According to DD-PBE0 on HSE06 geometries, a pair made of a calcium atom occupying a gallium lattice site and hydrogen at an interstitial site in wurtzite gallium(III) nitride (charge +1, spin 1/2, about C1 symmetry, nucleus: Ga with 4 N at 1.93 to 1.95 Å, 4.69 Å from the atom with the most spin) (remark: the sign means little, as η is near 1) has a ⁶⁹Ga quadrupole coupling constant of -5.90 MHz. According to HSE06, Ge on Ga's site next to Ti on Ga's site in beta-Ga2O3 [C2/m] (charge +1, spin 1/2, on the Ga site with 4 O at a mean 1.84 Å and the Ga site with 6 O at a mean 2.00 Å, about C1 symmetry, nucleus: Ga with 4 O at 1.83 to 1.87 Å, 3.45 Å from the atom with the most spin) has a ⁶⁹Ga quadrupole coupling constant of 15.9 MHz, an asymmetry of the EFG tensor of 0.66, a Voronoi spin population of the atom of 0.001 electrons, a Ns↑ − Ns↓ in the atom's PAW sphere of 0.001 electrons and a p-orbital spin population in the atom's PAW sphere of 0.001 electrons.